With r2SCAN + spin-orbit coupling, we obtain for MnCrV [I4mm, tetragonal] a magnetic anisotropy constant K of 0.0053 MJ/m³ and an E_MAE of 0.0004 meV per magnetic atom.
With DFT-r2SCAN, we obtain for PtFeV6 [Pm-3, cubic] a mean spins by Hirshfeld partitioning (Fe) of 1.95 μB.
Calculations on VNaF4 [P21/c, monoclinic] with r2SCAN + spin-orbit coupling yield an orbital contribution to the V magnetic moment with spins oriented along [1 0 0.15] of -0.040 μB.
With DFT-r2SCAN, we obtain for Ti2AgIn3 [P4/mmm] a Ranganathan–Ostoja-Starzewski anisotropy index of 0.40.